Relaxed structures from a DFT study of interstitial O near the interface of amorphous HfO2 on amorphous Al2O3

They can include metastable forms and reference structures, such as a clean host or a free molecule. Learned potentials proposed many of the starting structures, and made any amorphous part.

A periodic cell (Al52Hf40O159), relaxed in r2SCAN:
251
Lattice="11 0 0 0 11 0 0 0 23.3476" pbc="T T T"
Al 7.781 5.745 0.004
O 0.769 4.542 0.145
Hf 0.046 6.575 0.261
Hf 1.196 9.555 0.361
O 2.425 0.201 0.489
Hf 4.718 2.286 0.472
O 9.683 3.095 0.536
O 3.847 5.449 0.536
O 7.006 7.232 0.636
Hf 8.174 1.848 0.805
Hf 4.497 10.023 1.02
Hf 8 8.93 1.096
O 9.881 8.119 1.152
O 1.448 7.699 1.418
O 4.383 7.817 1.395
O 8.536 10.962 1.403
O 7.516 4.992 1.617
O 0.998 1.966 1.659
Hf 5.441 5.803 1.879
O 6.257 9.8 1.889
O 4.402 1.082 2.002
O 5.1 3.73 1.979
O 10.253 5.653 2.054
Hf 0.096 3.78 2.163
O 0.704 10.011 2.288
O 7.061 1.765 2.594
O 3.287 9.901 2.624
Hf 2.321 0.745 2.741
O 1.696 4.405 3.048
Hf 10.789 8.252 3.029
Hf 2.964 7.95 3.169
O 8.46 9.07 3.152
Hf 8.5 5.293 3.382
O 4.004 6.261 3.396
Hf 7.39 10.9 3.388
O 9.581 3.491 3.538
O 6.652 6.509 3.491
Hf 5.322 2.616 3.71
O 1.276 7.116 3.907
O 3.481 1.833 4.101
O 9.52 7.008 4.141
O 7.114 3.972 4.325
O 9.017 0.54 4.424
O 1.283 0.854 4.436
O 4.54 4.232 4.599
Hf 2.63 5.115 4.619
Hf 7.6 7.992 4.744
O 6.462 9.776 4.813
O 10.878 9.105 4.901
Hf 8.448 2.479 5.032
O 3.364 8.497 5.005
O 6.522 1.546 5.13
Hf 10.794 0.045 5.433
Hf 5.836 5.605 5.458
O 1.929 3.507 5.598
O 7.909 6.019 5.581
O 5.902 7.589 5.903
O 4.247 0.23 6.044
Hf 10.762 7.187 6.024
Hf 2.669 1.562 6.071
O 10.321 1.999 6.118
O 10.271 5.112 6.106
Hf 4.747 9.283 6.133
O 1.532 6.045 6.211
O 8.676 8.624 6.253
O 4.026 5.732 6.636
O 4.347 2.742 6.746
O 1.454 10.962 6.791
O 8.279 3.212 6.865
Hf 0.844 4.177 7.162
Hf 5.681 1.274 7.28
O 6.44 4.954 7.277
Hf 8.555 5.156 7.348
O 1.064 8.213 7.355
O 9.959 10.635 7.394
O 7.79 0.879 7.485
Hf 7.978 9.885 7.57
O 5.958 10.177 7.729
O 1.662 2.387 7.829
O 9.761 6.932 7.815
Hf 2.682 6.992 7.801
Hf 9.53 1.803 8.023
O 3.834 8.713 7.955
Hf 4.741 4.236 8.072
Hf 0.692 9.961 8.354
O 3.905 0.838 8.548
O 10.194 3.842 8.456
O 2.103 5.092 8.469
O 6.006 2.665 8.833
O 0.013 0.852 9.369
O 8.301 5.569 9.378
O 8.439 9.298 9.37
O 4.556 5.781 9.496
O 3.699 3.261 9.56
Hf 4.335 10.17 9.561
Hf 2.217 1.708 9.676
O 2.111 10.423 9.735
Hf 9.426 7.343 9.812
O 8.844 2.159 9.917
O 2.497 7.186 9.895
O 0.084 8.596 9.907
O 5.805 8.671 10.073
O 5.912 0.221 10.425
Hf 9.304 4.088 10.392
O 1.403 3.577 10.539
Hf 2.835 4.948 10.483
Hf 5.39 2.361 10.823
Hf 4.517 7.363 10.82
O 10.368 5.891 10.945
Hf 7.264 9.771 11.053
O 3.643 1.281 11.207
Hf 10.173 0.982 11.277
O 3.573 9.125 11.284
O 6.553 4.216 11.376
O 8.321 7.868 11.431
Hf 1.466 8.993 11.387
O 1.197 1.403 11.698
O 8.287 0.354 11.787
O 4.26 3.931 11.83
O 10.221 2.987 11.915
O 7.912 4.142 11.906
O 3.267 6.224 12.098
O 10.917 10.149 12.059
Al 0.949 3.219 12.198
O 5.9 6.669 12.202
Al 2.707 1.16 12.738
O 6.349 1.968 12.682
Al 5.36 5.024 12.683
Al 10.674 6.174 12.66
O 0.932 7.482 12.787
Al 7.419 7.349 12.891
O 0.817 4.855 13.047
O 6.883 9.155 12.976
Al 8.022 1.372 13.299
O 2.05 10.402 13.262
O 2.182 2.833 13.447
O 8.978 6.135 13.402
O 9.868 0.89 13.574
Al 2.439 6.714 13.576
O 4.159 0.603 13.704
Al 0.278 10.71 13.851
O 6.472 4.469 14.001
Al 8.207 4.523 13.966
O 3.407 8.145 14.077
Al 5.563 1.498 14.178
O 8.623 2.838 14.236
Al 3.521 9.979 14.305
O 4.451 5.674 14.363
O 7.002 0.473 14.571
Al 1.555 4.086 14.681
O 6.74 7.284 14.695
Al 6.794 9.701 14.656
Al 10.211 2.147 14.898
Al 4.849 7.429 14.931
O 0.82 1.165 14.975
O 1.978 5.849 15.095
O 10.725 9.648 15.17
O 10.842 3.841 15.302
Al 5.325 4.455 15.313
O 5.131 9.442 15.257
O 5.173 2.65 15.53
O 8.157 9.16 15.654
O 8.383 5.194 15.793
O 3.059 10.795 15.836
Al 8.161 7.288 15.877
O 2.398 3.209 16.026
Al 2.177 1.343 16.06
O 9.954 7.078 16.133
O 9.572 1.222 16.27
Al 10.226 5.189 16.411
Al 9.26 10.414 16.353
Al 0.023 8.467 16.465
O 4.27 7.188 16.602
Al 2.287 6.269 16.829
O 5.819 4.867 16.966
Al 4.283 10.261 17.055
O 1.599 7.939 17.151
Al 5.505 2.284 17.29
O 7.224 2.84 17.432
Al 7.623 4.684 17.365
O 0.694 5.539 17.366
O 7.329 7.103 17.465
O 5.35 0.596 17.572
Al 8.517 1.66 17.575
O 10.328 9.702 17.611
O 7.994 10.99 17.622
O 2.495 1.542 17.771
Al 2.516 3.379 17.816
Al 5.57 7.523 17.752
O 9.549 4.387 17.925
O 3.159 5.155 17.949
O 5.448 9.226 17.975
O 2.915 10.065 18.258
O 4.387 3.126 18.465
Al 4.866 4.938 18.52
Al 6.718 10.314 18.612
Al 2.055 8.655 18.713
O 1.119 3.548 18.946
Al 0.123 5.068 19.039
O 9.172 2.037 19.142
O 7.601 5.141 19.113
O 5.285 6.564 19.171
Al 10.642 10.377 19.23
Al 2.642 0.517 19.29
Al 7.983 7.014 19.256
O 7.573 8.903 19.43
O 9.707 6.903 19.486
O 0.809 0.639 19.551
Al 8.792 3.83 19.592
O 0.625 8.991 19.688
O 3.006 7.928 19.986
O 6.671 0.428 20.101
O 1.067 6.247 20.052
Al 0.925 2.316 20.199
O 2.685 2.012 20.32
O 5.302 4.437 20.306
O 9.411 10.748 20.405
Al 8.248 1.256 20.516
Al 3.918 3.218 20.461
Al 10.953 7.572 20.488
O 10.232 4.226 20.555
O 3.737 10.674 20.581
O 7.772 3.007 20.801
Al 2.653 6.333 20.836
Al 5.76 6.101 20.961
O 7.264 7.042 20.979
O 2.939 4.565 21.177
Al 7.228 8.787 21.152
Al 3.954 8.921 21.15
Al 5.271 0.318 21.28
O 5.03 2.249 21.461
O 5.633 9.397 21.521
Al 6.37 3.489 21.646
O 4.365 6.979 21.702
O 0.466 2.437 21.924
O 0.057 8.106 22.193
Al 9.51 10.628 22.163
O 8.49 1.05 22.294
Al 10.374 3.892 22.372
O 6.448 5.108 22.374
O 8.334 9.319 22.437
O 2.008 6.439 22.551
O 9.441 5.551 22.742
O 3.14 8.944 22.836
O 0.069 10.957 22.867
Al 2.531 4.594 22.963
O 5.213 0.389 23.061
Al 1.364 1.592 23.27
O 6.631 2.747 23.297
O 2.851 2.831 23.264
Al 3.501 7.149 23.322

A periodic cell (Al52Hf40O159, charge -1, net moment 1 μB), relaxed in r2SCAN:
251
Lattice="11 0 0 0 11 0 0 0 23.3476" pbc="T T T"
Al 3.304 7.177 0.018
O 0.755 4.528 0.149
Hf 0.043 6.567 0.259
Hf 1.191 9.514 0.326
Hf 4.698 2.305 0.437
O 2.42 0.178 0.531
O 9.675 3.085 0.504
O 3.758 5.467 0.524
O 7.097 7.264 0.64
Hf 8.168 1.851 0.801
Hf 4.497 10.004 0.985
Hf 8.04 8.962 1.075
O 1.738 7.623 1.169
O 10.012 8.221 1.155
O 4.413 7.842 1.332
O 8.593 10.989 1.46
O 7.471 4.981 1.59
O 0.991 1.95 1.684
O 6.299 9.847 1.808
Hf 5.35 5.837 1.852
O 4.4 1.151 2.01
O 5.059 3.766 1.952
O 10.172 5.631 2.01
Hf 0.065 3.777 2.147
O 0.842 9.899 2.326
O 7.044 1.768 2.591
O 3.408 9.934 2.675
Hf 2.344 0.74 2.769
O 1.634 4.435 3.04
Hf 2.862 7.998 3.1
Hf 10.616 8.421 3.146
O 8.42 9.055 3.167
Hf 8.432 5.272 3.329
O 3.875 6.279 3.311
Hf 7.366 10.909 3.391
O 9.54 3.478 3.524
O 6.584 6.46 3.5
Hf 5.284 2.624 3.648
O 1.11 7.249 3.693
O 3.458 1.87 4.122
O 9.398 6.982 4.166
O 7.092 3.971 4.344
O 8.972 0.57 4.477
O 1.272 0.825 4.462
O 4.528 4.234 4.59
Hf 2.623 5.106 4.606
Hf 7.447 7.942 4.739
O 6.345 9.741 4.725
O 3.186 8.457 5.013
O 10.728 9.186 4.996
O 6.47 1.54 5.107
Hf 8.392 2.516 5.051
Hf 10.764 0.126 5.513
O 1.891 3.481 5.557
Hf 5.732 5.544 5.635
O 7.75 6.051 5.754
O 4.207 0.242 5.945
O 5.737 7.57 5.858
O 1.338 6.043 6.01
Hf 2.661 1.609 6.142
O 10.052 5.075 6.091
Hf 10.528 7.168 6.053
Hf 4.614 9.27 6.063
O 10.286 2.099 6.187
O 8.548 8.61 6.242
O 3.825 5.804 6.485
O 1.408 0.009 6.856
O 4.336 2.826 6.934
O 8.089 3.178 6.908
Hf 0.629 4.118 6.999
Hf 5.63 1.222 7.159
O 0.905 8.199 7.282
O 9.901 10.633 7.44
O 7.717 0.83 7.488
O 6.274 5.023 7.533
Hf 8.43 5.112 7.482
Hf 2.57 6.962 7.597
Hf 7.918 9.84 7.607
O 5.874 10.117 7.67
O 1.607 2.457 7.825
O 9.616 6.907 7.84
O 3.687 8.702 7.883
Hf 9.407 1.806 8.089
O 3.764 0.725 8.398
O 10.06 3.817 8.41
O 1.52 5.33 8.376
Hf 0.662 9.896 8.37
Hf 4.838 4.061 8.586
O 5.891 2.352 8.873
O 3.983 6.015 9.284
O 0.03 0.828 9.369
O 8.434 9.217 9.374
O 8.365 5.49 9.526
Hf 4.307 10.043 9.506
Hf 2.196 1.573 9.568
O 2.104 10.323 9.745
O 3.196 3.486 9.782
Hf 9.4 7.303 9.866
O 1.959 7.384 9.867
O 8.85 2.18 9.982
O 5.82 8.483 10.007
O 0.034 8.601 9.958
Hf 2.13 5.208 10.286
O 5.989 0.016 10.358
Hf 9.542 4.055 10.541
O 0.724 3.828 10.581
O 5.757 4.137 10.575
O 3.764 1.058 10.915
Hf 5.579 2.01 10.893
Hf 4.683 7.102 10.878
O 10.495 6.044 11.015
Hf 7.291 9.635 11.088
O 3.636 8.844 11.166
Hf 10.24 0.853 11.288
O 8.367 7.851 11.501
Hf 1.547 8.956 11.514
O 1.444 1.551 11.597
O 8.408 0.154 11.765
O 3.166 6.023 11.913
O 10.147 2.677 12.112
O 8.257 4.472 12.073
Al 6.486 4.648 12.087
O 6.167 6.434 12.074
O 10.995 10.164 12.076
Al 0.827 3.203 12.263
O 6.828 2.058 12.471
Al 3.127 1.677 12.555
O 4.575 2.778 12.611
Al 10.698 6.289 12.777
O 1.092 7.421 12.832
Al 7.488 7.318 12.996
O 6.806 9.077 13
O 0.532 4.788 13.145
Al 8.206 1.326 13.345
O 2.026 10.101 13.3
O 2.148 3.008 13.426
O 4.242 0.517 13.5
O 9.049 6.366 13.598
Al 2.753 6.596 13.6
O 9.87 0.721 13.726
Al 5.545 1.739 13.841
O 6.587 4.491 13.883
O 3.627 8.144 13.926
Al 0.385 10.655 13.915
Al 8.375 4.526 14.002
Al 3.568 9.996 14.21
O 8.707 2.812 14.331
O 6.936 0.558 14.42
O 4.356 5.798 14.423
Al 6.779 9.815 14.631
Al 1.497 4.138 14.714
O 6.742 7.222 14.73
O 0.898 1.177 14.922
Al 10.271 2.103 14.962
Al 4.916 7.467 14.98
Al 5.317 4.506 15.089
O 1.948 5.879 15.068
O 10.779 9.623 15.235
O 5.174 9.465 15.316
O 5.203 2.701 15.386
O 10.861 3.797 15.427
O 8.169 9.203 15.574
O 3.149 10.87 15.738
O 8.442 5.174 15.812
Al 8.185 7.318 15.862
Al 2.254 1.384 16.001
O 2.44 3.241 15.991
O 9.951 7.081 16.233
Al 9.308 10.395 16.345
O 9.679 1.19 16.354
Al 10.254 5.194 16.465
Al 0.042 8.443 16.519
O 4.248 7.269 16.635
O 5.818 4.875 16.834
Al 2.339 6.288 16.805
Al 4.34 10.291 16.972
Al 5.526 2.316 17.134
O 1.621 7.935 17.155
O 7.252 2.842 17.346
Al 7.583 4.66 17.294
O 0.763 5.528 17.349
O 7.319 7.176 17.447
O 5.377 0.641 17.516
Al 8.522 1.649 17.559
O 10.316 9.672 17.649
O 7.993 10.983 17.585
O 2.537 1.562 17.723
Al 2.566 3.397 17.775
Al 5.566 7.587 17.768
O 3.2 5.171 17.934
O 9.649 4.408 17.987
O 5.44 9.281 18.013
O 2.93 10.085 18.168
O 4.445 3.144 18.4
Al 4.92 4.952 18.439
Al 6.724 10.351 18.61
Al 2.101 8.677 18.685
O 1.198 3.532 18.949
Al 0.195 5.02 19.009
O 7.607 5.143 19.027
O 9.127 2.068 19.132
Al 2.693 0.518 19.22
O 5.308 6.568 19.15
Al 7.964 7.042 19.229
Al 10.681 10.384 19.229
O 7.557 8.938 19.447
O 0.855 0.647 19.522
O 9.667 6.996 19.532
Al 8.824 3.871 19.575
O 0.684 9.014 19.697
O 3.053 7.925 19.932
O 1.083 6.267 19.971
O 6.684 0.462 20.101
Al 1.007 2.301 20.199
O 2.76 1.989 20.286
O 5.354 4.444 20.273
Al 3.979 3.219 20.385
O 9.449 10.798 20.395
Al 8.253 1.296 20.521
Al 10.981 7.584 20.465
O 3.78 10.65 20.518
O 10.275 4.243 20.551
Al 2.674 6.32 20.767
O 7.84 3.071 20.856
Al 5.72 6.116 20.964
O 7.237 7.035 20.966
O 2.976 4.542 21.117
Al 3.978 8.898 21.132
Al 7.231 8.781 21.159
Al 5.273 0.325 21.261
O 5.061 2.267 21.439
Al 6.386 3.516 21.64
O 5.647 9.403 21.564
O 4.318 6.984 21.708
O 0.492 2.426 21.911
Al 9.532 10.646 22.139
O 0.073 8.114 22.185
O 8.467 1.034 22.303
Al 10.38 3.888 22.347
O 6.404 5.131 22.397
O 1.938 6.366 22.424
O 8.368 9.328 22.424
O 9.439 5.563 22.726
O 3.111 8.983 22.773
Al 2.507 4.584 22.895
O 0.071 10.975 22.889
O 5.161 0.412 23.043
O 2.828 2.821 23.24
Al 1.353 1.57 23.289
O 6.625 2.755 23.298
Al 7.773 5.748 23.338

A periodic cell (Al52Hf40O159, charge +2, net moment 2 μB), relaxed in HSE06:
251
Lattice="11 0 0 0 11 0 0 0 23.3476" pbc="T T T"
Al 3.327 7.155 0.04
O 0.761 4.512 0.144
Hf 0.069 6.552 0.214
Hf 1.18 9.495 0.359
O 2.411 0.166 0.542
Hf 4.697 2.3 0.451
O 9.681 3.09 0.531
O 3.784 5.444 0.535
O 7.133 7.237 0.649
Hf 8.174 1.85 0.811
Hf 4.537 9.995 0.966
O 10.087 8.234 1.118
Hf 8.097 8.924 1.062
O 1.707 7.591 1.239
O 4.428 7.814 1.345
O 8.584 10.975 1.441
O 7.521 4.965 1.598
O 0.983 1.929 1.678
Hf 5.413 5.802 1.826
O 6.337 9.795 1.775
O 4.437 1.115 1.993
O 5.099 3.738 1.973
O 10.268 5.699 2.042
Hf 0.093 3.763 2.117
O 0.898 9.818 2.374
Hf 2.367 0.693 2.719
O 7.11 1.756 2.66
O 3.459 9.915 2.652
O 1.71 4.369 2.977
Hf 2.979 7.984 3.097
Hf 10.776 8.16 3.081
O 8.495 9 3.126
Hf 8.475 5.261 3.346
O 3.994 6.266 3.335
Hf 7.412 10.845 3.319
O 9.578 3.484 3.514
O 6.648 6.454 3.493
Hf 5.322 2.607 3.685
O 1.313 7.052 3.789
O 3.504 1.783 4.095
O 9.506 6.947 4.188
O 7.124 3.955 4.333
O 8.992 0.484 4.434
O 1.299 0.775 4.42
Hf 2.626 5.128 4.496
O 4.532 4.229 4.578
Hf 7.571 7.956 4.722
O 6.397 9.724 4.695
O 10.883 9.026 4.935
Hf 8.441 2.439 4.988
O 3.334 8.446 4.992
O 6.496 1.57 5.206
Hf 10.789 10.993 5.404
O 1.952 3.476 5.501
Hf 5.84 5.56 5.476
O 7.887 6.014 5.64
O 5.892 7.56 5.887
Hf 2.653 1.516 6.005
O 4.227 0.196 6.073
O 10.322 1.934 6.075
Hf 10.704 7.158 6.073
Hf 4.742 9.244 6.051
O 10.275 5.113 6.16
O 1.541 6.027 6.156
O 8.617 8.674 6.209
O 4.066 5.732 6.654
O 4.303 2.692 6.759
O 1.433 10.911 6.796
O 8.329 3.165 6.853
Hf 0.93 4.145 7.046
Hf 5.673 1.245 7.234
O 6.408 4.855 7.302
Hf 8.534 5.102 7.345
O 1.043 8.131 7.398
O 9.941 10.608 7.387
O 7.769 0.853 7.583
Hf 7.959 9.861 7.596
Hf 2.703 6.933 7.732
O 5.938 10.139 7.694
O 1.676 2.336 7.779
O 9.663 6.996 7.816
O 3.836 8.642 7.927
Hf 9.547 1.756 7.978
Hf 4.665 4.179 8.075
O 10.356 3.759 8.338
Hf 0.655 9.895 8.324
O 2.265 4.977 8.382
O 3.905 0.784 8.606
O 5.904 2.615 8.879
O 0.035 0.792 9.364
O 8.547 5.439 9.392
O 8.442 9.284 9.402
Hf 4.321 10.043 9.489
Hf 2.185 1.544 9.577
O 3.552 3.166 9.638
O 4.651 5.63 9.59
O 2.102 10.347 9.699
Hf 9.41 7.359 9.833
O 9.023 2.271 9.901
O 2.582 6.98 9.878
O 0.094 8.576 9.955
O 5.817 8.588 10.049
Hf 9.9 4.116 10.237
O 5.855 0.114 10.444
Hf 2.833 4.911 10.463
O 1.085 3.888 10.561
Hf 5.226 2.163 10.777
Hf 4.551 7.29 10.792
O 6.853 4.309 10.88
O 10.398 6.02 11.02
Hf 7.253 9.739 11.07
O 3.558 1.159 11.209
O 3.54 9.017 11.223
Hf 10.156 1.028 11.271
O 8.266 7.826 11.444
Hf 1.433 9.051 11.425
O 1.192 1.534 11.627
O 7.821 4.21 11.566
O 8.273 0.367 11.737
O 4.491 3.901 11.809
O 10.157 3.004 11.991
O 10.921 10.218 12.081
Al 0.891 3.287 12.241
O 3.346 6.091 12.217
O 5.903 6.592 12.195
O 6.356 2.044 12.587
Al 10.643 6.215 12.733
Al 2.655 1.214 12.753
O 0.943 7.512 12.807
Al 5.01 5.202 12.872
Al 7.38 7.323 12.93
O 6.87 9.139 12.987
O 0.744 4.891 13.129
Al 8.004 1.4 13.253
O 2.042 10.459 13.251
O 2.186 2.923 13.408
O 8.909 6.076 13.393
O 9.822 0.926 13.573
Al 2.414 6.772 13.612
O 4.136 0.701 13.707
O 6.447 4.548 13.918
Al 0.248 10.76 13.877
Al 5.556 1.603 14.121
O 3.41 8.187 14.075
O 8.563 2.9 14.186
Al 8.176 4.602 14.206
Al 3.522 10.045 14.304
O 6.962 0.53 14.49
O 4.445 5.734 14.523
Al 6.778 9.767 14.639
Al 1.505 4.132 14.72
O 6.731 7.304 14.737
O 0.802 1.226 14.935
Al 10.159 2.195 14.889
Al 4.834 7.539 15.019
O 1.965 5.889 15.107
O 5.123 9.486 15.231
O 10.705 9.689 15.178
O 10.777 3.879 15.326
Al 5.412 4.511 15.36
O 5.215 2.725 15.512
O 8.124 9.236 15.662
O 3.046 10.833 15.827
O 8.348 5.22 15.883
O 2.358 3.225 16.019
Al 8.118 7.403 15.955
Al 2.151 1.372 16.06
O 9.909 7.122 16.135
O 9.533 1.272 16.262
Al 9.245 10.466 16.374
Al 10.204 5.231 16.463
Al 0 8.505 16.48
O 4.255 7.278 16.666
Al 2.267 6.3 16.849
O 5.841 4.915 17.013
O 1.571 7.966 17.147
Al 4.267 10.324 17.076
Al 5.504 2.329 17.287
O 7.219 2.88 17.445
O 0.683 5.56 17.364
O 5.341 0.651 17.547
Al 7.62 4.709 17.459
O 7.308 7.155 17.522
O 7.992 0.029 17.643
Al 8.505 1.7 17.6
O 10.315 9.745 17.612
O 2.506 1.561 17.759
Al 2.526 3.394 17.812
Al 5.552 7.583 17.826
O 3.159 5.175 17.925
O 9.546 4.423 17.963
O 5.454 9.293 17.977
O 2.9 10.088 18.242
O 4.385 3.164 18.46
Al 4.852 4.975 18.542
Al 6.733 10.34 18.645
Al 2.057 8.674 18.709
O 1.133 3.553 18.936
Al 0.15 5.064 19.045
O 9.148 2.081 19.161
O 7.615 5.17 19.177
O 5.263 6.589 19.212
Al 10.652 10.408 19.231
Al 2.646 0.529 19.286
Al 7.97 7.039 19.316
O 0.819 0.665 19.538
O 9.69 6.945 19.516
O 7.547 8.925 19.471
Al 8.813 3.863 19.642
O 0.626 9.019 19.673
O 1.091 6.281 19.982
O 3.015 7.948 19.968
O 6.673 0.454 20.118
Al 0.952 2.33 20.203
O 2.707 2.017 20.306
O 5.323 4.454 20.314
Al 3.939 3.223 20.444
O 9.424 10.794 20.399
Al 8.249 1.284 20.54
Al 10.976 7.587 20.463
O 10.279 4.24 20.562
O 3.749 10.67 20.56
Al 2.669 6.338 20.805
O 7.817 3.046 20.873
Al 5.72 6.123 21.012
O 7.23 7.059 21.021
O 2.949 4.557 21.134
Al 7.21 8.804 21.189
Al 3.946 8.912 21.165
Al 5.258 0.331 21.273
O 5.044 2.27 21.455
O 5.62 9.408 21.575
Al 6.375 3.508 21.663
O 4.305 6.987 21.729
O 0.464 2.414 21.921
Al 9.54 10.652 22.145
O 0.089 8.097 22.166
O 8.492 1.045 22.315
Al 10.383 3.869 22.365
O 6.411 5.123 22.422
O 8.378 9.332 22.419
O 1.948 6.364 22.465
O 9.456 5.535 22.73
O 3.102 8.962 22.817
Al 2.517 4.57 22.918
O 0.082 10.955 22.895
O 5.174 0.418 23.043
O 2.825 2.807 23.242
Al 1.341 1.552 23.284
O 6.627 2.739 23.312
Al 7.801 5.727 23.344
